First-principles data

Formula, Symmetry, Theory, Result
Pd6PtIn, C2/m, r2SCAN, elastic constant C11 257 GPa; elastic constant C12 169 GPa; elastic constant C13 126 GPa; elastic constant C22 224 GPa; elastic constant C23 158 GPa; elastic constant C33 262 GPa
YMgGaS4, Imma, r2SCAN, elastic constant C44 41.5 GPa; elastic constant C55 40.0 GPa; elastic constant C66 28.5 GPa
Ca2PO3N, "Pnma, orthorhombic", r2SCAN, elastic constant C11 196 GPa; elastic constant C12 62.3 GPa; elastic constant C13 56.2 GPa; elastic constant C22 146 GPa; elastic constant C23 72.0 GPa; elastic constant C33 185 GPa
V-Ni compound VNi2, "Cmcm, orthorhombic", r2SCAN, elastic constant C11 290 GPa; elastic constant C12 187 GPa; elastic constant C13 200 GPa; elastic constant C22 303 GPa; elastic constant C23 176 GPa; elastic constant C33 286 GPa
TbFe2B2 (terbium iron boride), "I4/mmm, tetragonal", r2SCAN, elastic constant C11 191 GPa; elastic constant C12 163 GPa; elastic constant C13 87.9 GPa; elastic constant C33 189 GPa; elastic constant C44 109 GPa; elastic constant C66 155 GPa
Sc-Mg-Fe compound Sc3MgFe8, "R3m, rhombohedral", r2SCAN, elastic constant C11 208 GPa; elastic constant C12 72.5 GPa; elastic constant C13 62.5 GPa; elastic constant C33 215 GPa; elastic constant C44 56.1 GPa; elastic constant C14 -13.7 GPa
GaCuSeS, "Cc, monoclinic", r2SCAN, elastic constant C11 132 GPa; elastic constant C12 35.5 GPa; elastic constant C13 62.9 GPa; elastic constant C22 132 GPa; elastic constant C23 63.0 GPa; elastic constant C33 107 GPa
Cr5P4O16, "P-1, triclinic", r2SCAN+U, elastic constant C44 43.1 GPa; elastic constant C55 49.9 GPa; elastic constant C66 59.1 GPa; elastic constant C14 14.6 GPa; elastic constant C15 -19.5 GPa; elastic constant C16 -9.8 GPa
Co-Ir compound CoIr, "C2/m, monoclinic", r2SCAN, elastic constant C46 4.9 GPa
Ba-Au-Ga compound Ba8AuGa2, "C2/m, monoclinic", r2SCAN, elastic constant C46 0.7 GPa
Ta-Rh compound TaRh2, "Cmmm, orthorhombic", r2SCAN, elastic constant C11 390 GPa; elastic constant C12 203 GPa; elastic constant C13 223 GPa; elastic constant C22 404 GPa; elastic constant C23 192 GPa; elastic constant C33 423 GPa
Ge2Te3, R-3m, r2SCAN+rVV10, elastic constant C11 72.9 GPa; elastic constant C12 40.6 GPa; elastic constant C13 21.0 GPa; elastic constant C33 33.2 GPa; elastic constant C44 3.7 GPa; elastic constant C14 -5.1 GPa
H5O9AgS2, "P2_1/c, monoclinic", r2SCAN+rVV10, elastic constant C46 -1.5 GPa
Ba3Al2Si4 (barium aluminum silicide), "C2/m, monoclinic", r2SCAN, elastic constant C46 -2.4 GPa
CaBa2B6O12, "R-3, rhombohedral", r2SCAN, elastic constant C15 0.5 GPa
Y2CoIr3P4, P-4m2, r2SCAN, elastic constant C11 248 GPa; elastic constant C12 149 GPa; elastic constant C13 136 GPa; elastic constant C33 309 GPa; elastic constant C44 72.6 GPa; elastic constant C66 54.4 GPa
Ba2MnTeSe2, Pnma, r2SCAN+rVV10, elastic constant C44 21.4 GPa; elastic constant C55 23.4 GPa; elastic constant C66 25.5 GPa
Cr-Ga compound Cr5Ga, "Cmmm, orthorhombic", r2SCAN, elastic constant C11 266 GPa; elastic constant C12 10.4 GPa; elastic constant C13 48.5 GPa; elastic constant C22 267 GPa; elastic constant C23 40.7 GPa; elastic constant C33 267 GPa
hexagonal ε-NbN, -, r2SCAN, elastic constant C11 424 GPa; elastic constant C12 180 GPa; elastic constant C13 330 GPa; elastic constant C33 369 GPa; elastic constant C44 147 GPa
AuBrF6, "P2_1, monoclinic", r2SCAN+rVV10, elastic constant C46 3.1 GPa
Ti-W-Zn compound Ti2WZn, "P4/mmm, tetragonal", r2SCAN, elastic constant C11 229 GPa; elastic constant C12 136 GPa; elastic constant C13 104 GPa; elastic constant C33 192 GPa; elastic constant C44 55.4 GPa; elastic constant C66 83.8 GPa
Rh5IrAl6, Cmmm, r2SCAN, elastic constant C11 381 GPa; elastic constant C12 130 GPa; elastic constant C13 152 GPa; elastic constant C22 381 GPa; elastic constant C23 152 GPa; elastic constant C33 357 GPa
Y-Rh-Cu-Al compound Y2RhCuAl4, "Amm2, orthorhombic", r2SCAN, elastic constant C44 51.2 GPa; elastic constant C55 61.0 GPa; elastic constant C66 97.8 GPa
CrNb2Se4 (chromium niobium selenide), "C2/m, monoclinic", r2SCAN, elastic constant C44 55.6 GPa; elastic constant C55 44.9 GPa; elastic constant C66 35.1 GPa; elastic constant C15 -9.8 GPa; elastic constant C25 9.1 GPa; elastic constant C35 2.7 GPa
C3H7MnNO6, "Pna2_1, orthorhombic", r2SCAN+U+rVV10, elastic constant C11 45.0 GPa; elastic constant C12 24.7 GPa; elastic constant C13 22.0 GPa; elastic constant C22 55.5 GPa; elastic constant C23 17.2 GPa; elastic constant C33 44.8 GPa
Sc-Ru-Rh compound Sc4RuRh3, "Pmmm, orthorhombic", r2SCAN, elastic constant C11 266 GPa; elastic constant C12 93.3 GPa; elastic constant C13 94.2 GPa; elastic constant C22 239 GPa; elastic constant C23 123 GPa; elastic constant C33 239 GPa
La-Ni-Zn compound La3NiZn, "C2/m, monoclinic", r2SCAN, elastic constant C46 0.5 GPa
Li2SrNb2O7 (lithium strontium niobium oxide), "Cmcm, orthorhombic", r2SCAN, elastic constant C11 131 GPa; elastic constant C12 70.4 GPa; elastic constant C13 67.3 GPa; elastic constant C22 281 GPa; elastic constant C23 106 GPa; elastic constant C33 277 GPa
Ag2F5 (silver fluoride), "P-1, triclinic", r2SCAN, elastic constant C45 13.3 GPa; elastic constant C46 1.0 GPa; elastic constant C56 2.7 GPa
BaTiO3 (barium titanium oxide), "P2_1/m, monoclinic", r2SCAN, elastic constant C44 21.1 GPa; elastic constant C55 11.7 GPa; elastic constant C66 19.7 GPa; elastic constant C15 -1.3 GPa; elastic constant C25 2.5 GPa; elastic constant C35 -3.5 GPa
LiCsN2H4S2O6, "P-1, triclinic", r2SCAN, elastic constant C24 2.6 GPa; elastic constant C25 1.5 GPa; elastic constant C26 2.1 GPa; elastic constant C34 5.4 GPa; elastic constant C35 -2.3 GPa; elastic constant C36 2.4 GPa
Ta-Fe compound TaFe5, "F-43m, cubic", r2SCAN, elastic constant C11 301 GPa; elastic constant C12 122 GPa; elastic constant C44 117 GPa